First-principles data

Calculations on an O atom (bonded to 2 In and 1 Ga; 3.97 Å from the defect) at interstitial H (charge -1; as H on metal; nearest metals Ga at 1.6 Å, Zn at 2.0 Å, Zn at 2.4 Å, Ga at 3.1 Å and Zn at 3.1 Å) in amorphous InGaZnO4 quenched at 3 K/ps with r2SCAN meta-GGA (remark: not checked against measurements; a learned potential made the glass; usually not the lowest form at this charge; without the cell's charged background, about 0.2 eV higher per unit of positive charge; with the core hole its sign may differ) yield an initial-state contribution to the O 1s binding energy shift from the average over O atoms in the defect-free film of -0.76 eV and an O 1s binding energy shift in the initial-state approximation, relative to the same atom without the defect of 0.10 eV.